Simulation summary

With LAK on r²SCAN geometries, we obtain for a Zn atom (bonded to 4 O; to 5 O without the defect; 3.70 Å from the defect) at an O vacancy (charge 0; the missing O was bonded to 1 Ga and 3 Zn; nearest metals Zn at 1.4 Å, Zn at 1.8 Å, Zn at 1.8 Å, Ga at 3.2 Å and Zn at 3.2 Å) in amorphous Ga-Zn mixed oxide with a molar Ga-to-Zn ratio of 1:2 (remark: such values missed their lab check; a learned potential made the glass; includes a lasting rearrangement of the glass; the sign means little, as η is near 1) a ⁶⁷Zn NMR quadrupolar coupling parameter C_Q of -27.6 MHz.
Calculations on a Zn atom (bonded to 4 O at 1.93 to 2.01 Å) in amorphous Ga-Zn oxide (Ga:Zn = 1:5) (defect-free, quenched sample 6) with r²SCAN (remark: such values missed their lab check; a learned potential made the glass) yield a ⁶⁷Zn NMR quadrupolar coupling parameter C_Q of -13.0 MHz and a quadrupolar asymmetry parameter ηQ of 0.55.